Calculated properties

Crystal  Space group  Functional  Remark  Magnetic moment [μB per atom]
Cs2Pd6Tl3Pb7  Pm  r2SCAN+rVV10  -  0.00
orthorhombic NaCuO₂  Cmcm, #63  r2SCAN meta-GGA  -  0.00
LiBaAl4O6N  P63mc  r2SCAN meta-GGA  -  0.00
RaAuBi  I41md  r2SCAN+rVV10  -  0.00
monoclinic CaCd₂TeO₆  Pc, #7  r2SCAN meta-GGA  -  0.00
tetragonal Ba₂CaScSi₂  P4̄m2, #115  GGA-PBE  -  0.00
orthorhombic Tl₃SeBr  Cmcm, #63  r2SCAN+rVV10  -  0.00
trigonal BaGePoO₆  P312, #149  r2SCAN+rVV10  -  0.00
trigonal Ba₂ThP₂  P3̄m1, #164  r2SCAN+rVV10  -  0.00
orthorhombic LaOBr  Cmcm, #63  r2SCAN+D4  -  0.00
tetragonal CaBeF₄  I4₁/a, #88  r2SCAN meta-GGA  -  0.00
Ca2Ni6In  I41/amd  r2SCAN meta-GGA  -  0.11
alpha-Al₂O₃  -  r2SCAN+rVV10  -  0.00
KPtGe3  I4mm  r2SCAN+rVV10  -  0.00
Ba4Pd5P3  P1  r2SCAN meta-GGA  -  0.00
cubic TmN  Fm3̄m, #225  r2SCAN meta-GGA  4f moments left out  0.00